First-principles data

tantalum carbide (#225), isolated [100] nanowire with a diameter of 0.44 nm, made, 6 atoms/cell, cell formula Ta$_3$C$_3$ by r²SCAN → proportion of bulk bonds up to 2.68 Å long missing from the unrelaxed as-cut structure 44 %, undercoordinated atom fraction (as cut, before relaxation) 100 %